Calculated properties

tetragonal tantalum trialuminide (Al3Ta) in I4/mmm, #139, 0.2 at.% excess Al, D022 structure by PBEsol + transition-state theory with r2SCAN vibrations (remark: the same calculation in r2SCAN missed its lab check on diffusion in compounds; a lower path may exist) => Arrhenius activation energy at 300 °C of the net-transport (not tracer) diffusivity of Ta (in the basal plane) 4.19 eV, log10 of the net-transport (not tracer) diffusivity of Ta in cm²/s at 100 °C (in the basal plane) -58.1, log10 of the net-transport (not tracer) diffusivity of Ta in cm²/s at 300 °C (in the basal plane) -38.4, log10 of the net-transport (not tracer) diffusivity of Ta in cm²/s at 400 °C (in the basal plane) -32.9